DFT results

LaNiO$_{2}$(O$_{2}$) [P$\bar{1}$]
functional: r2SCAN+U shifted to the HSE06 gap
n (λ = 589 nm, E at 27° to b): 2.04
refractive index at 589 nm nearly normal to the ab plane: 2.48
n(589 nm) at 52° from the a axis: 2.59

Gd$_{3}$AlS$_{6}$ [Cmc2$_{1}$]
functional: r2SCAN shifted to the HSE06 gap
n (E ∥ a, λ = 589 nm): 2.55
b-axis refractive index at 589 nm: 2.48
refractive index for 589 nm light polarised parallel to the c-axis: 2.53

Bi$_{2}$W$_{3}$O$_{10}$(TeO$_{3}$)$_{2}$ [C2/c]
functional: r2SCAN shifted to the HSE06 gap
refractive index at 589 nm nearly normal to the ab plane: 2.31
b-axis refractive index at 589 nm: 2.36
n(589 nm) at 7° from the a axis: 2.39

K8Cr4UO18(NO3)2 [P-1]
functional: r2SCAN shifted to the HSE06 gap
n (λ = 589 nm, E at 51° to b): 1.78
n(589 nm) at 28° from the a axis: 1.84
refractive index n for 589 nm light polarised at 22° to the c axis: 1.85

Gd$_{2}$W$_{4}$O$_{15}$ [P2$_{1}$/c]
functional: r2SCAN shifted to the HSE06 gap
refractive index n for 589 nm light polarised at 45° to the c axis: 1.90
b-axis refractive index at 589 nm: 1.96
n(589 nm) at 29° from the a axis: 1.96

RbTlGeSe$_{2}$S [C2/m]
functional: r2SCAN+rVV10 shifted to the HSE06 gap
b-axis refractive index at 589 nm: 2.52
refractive index n for 589 nm light polarised at 8° to the c axis: 2.67
refractive index n for 589 nm light polarised nearly normal to the b–c plane: 2.78

C$_{8}$H$_{24}$AsInSi$_{2}$ [P$\bar{1}$]
functional: r2SCAN+rVV10 shifted to the HSE06 gap
n (λ = 589 nm, E at 37° to b): 1.78
n(589 nm) at 46° from the a axis: 1.78
refractive index n for 589 nm light polarised at 47° to the c axis: 1.80

C$_{9}$H$_{11}$NO$_{4}$S [P2$_{1}$]
functional: r2SCAN+rVV10 shifted to the HSE06 gap
b-axis refractive index at 589 nm: 1.68
n(589 nm) at 33° from the a axis: 1.69
refractive index n for 589 nm light polarised at 22° to the c axis: 1.80

BaSn$_{2}$IF$_{5}$ [Pmma]
functional: r2SCAN shifted to the HSE06 gap
n (E ∥ a, λ = 589 nm): 2.21
b-axis refractive index at 589 nm: 2.13
refractive index for 589 nm light polarised parallel to the c-axis: 1.98

C$_{14}$H$_{26}$CdN$_{2}$O$_{12}$ [P$\bar{1}$]
functional: r2SCAN+rVV10 shifted to the HSE06 gap
n(589 nm) at 20° from the a axis: 1.49
n (λ = 589 nm, E at 23° to b): 1.75
refractive index n for 589 nm light polarised at 31° to the c axis: 1.87

CeRb₂I₄Cl₂ [C2/m, monoclinic]
functional: r2SCAN+rVV10 shifted to the HSE06 gap
n(589 nm) at 47° from the a axis: 2.08
refractive index n for 589 nm light polarised at 38° to the c axis: 2.54
b-axis refractive index at 589 nm: 2.82

YAgBi$_{2}$S$_{5}$ [Cmc2$_{1}$]
functional: r2SCAN shifted to the HSE06 gap + spin-orbit coupling
n (E ∥ a, λ = 589 nm): 3.61
b-axis refractive index at 589 nm: 3.51
refractive index for 589 nm light polarised parallel to the c-axis: 3.45

C$_{36}$H$_{34}$N$_{2}$ [P$\bar{1}$]
functional: r2SCAN+rVV10 shifted to the HSE06 gap
n(589 nm) at 62° from the a axis: 1.66
n (λ = 589 nm, E at 28° to b): 1.98
refractive index n for 589 nm light polarised at 34° to the c axis: 2.36

TlErTe$_{2}$ [R$\bar{3}$m]
functional: r2SCAN+rVV10 shifted to the HSE06 gap
ordinary index n$_{o}$ at 589 nm (E ⊥ c): 3.35
refractive index for 589 nm light polarised parallel to the c-axis: 3.44

C$_{16}$H$_{8}$Cl$_{2}$Cu$_{2}$N$_{4}$O$_{2}$ [P$\bar{1}$]
functional: r2SCAN+rVV10 shifted to the HSE06 gap
refractive index n for 589 nm light polarised at 5° to the c axis: 0.93
n(589 nm) at 19° from the a axis: 1.73
n (λ = 589 nm, E at 18° to b): 2.51

CaAgSbTe$_{3}$ [P2$_{1}$/m]
functional: r2SCAN+rVV10 shifted to the HSE06 gap
b-axis refractive index at 589 nm: 4.67
n(589 nm) at 26° from the a axis: 4.55
refractive index n for 589 nm light polarised at 14° to the c axis: 5.59